| Compound | Case | Method | Remark | Result |
|---|---|---|---|---|
| bare Ru(0001) | surface Ru atom (bonded to 9 Ru, and to Cl of the adsorbate; level with the adsorbate-free surface's top heavy atom; one of 4 alike) beside intact adsorbed WCl5, coverage 0.99 per nm² | r2SCAN ΔSCF on r2SCAN+rVV10 geometries | its lab check passed, but had no case like this; at best metastable, as a reacted form is lower | core-level Ru 3d5/2 binding energy (from the Fermi level, calibrated to one measured line) 279.64 eV; core-level Ru 3d5/2 binding-energy shift (relative to the substrate's own line) -0.36 eV; initial-state part of the Ru 3d5/2 shift (relative to the substrate's own line) -0.30 eV; final-state (screening) part of the Ru 3d5/2 shift (relative to the substrate's own line) -0.06 eV |
| clean RuAl(110) | surface Ru atom (bonded to H, 6 Al and 4 Ru; level with the adsorbate-free surface's top heavy atom) beside reacted SiMe3(NHSiMe3) (split into C5H16NSi2 (on Ru) and CH3 (on Ru)), θ = 1.00 nm⁻² | PBEsol ΔSCF on r2SCAN+rVV10 geometries | its lab check passed, but had no case like this; its calibration, in a metal, may not carry over; other products may be lower | core-level Ru 3d5/2 binding energy (from the Fermi level, calibrated to one measured line) 278.54 eV |